Within LDA on r2SCAN+rVV10 geometries, a free-standing (001) film of 6 cation layers cut from polar orthorhombic (Pca21) HfO2 (polar axis c, 1×2 cell, with 2 × (OH⁻ added on the positive face and H⁺ added on the negative face), doped with 1 Al for Hf and 1 interstitial H per 52 Å² cell, dopants in the outermost cation layer at the polarization's negative face) (remark: not checked against measurements) is found to have an energy of solution of aluminum from corundum and H2O, forming monoclinic HfO2 of -1.065 eV per Al.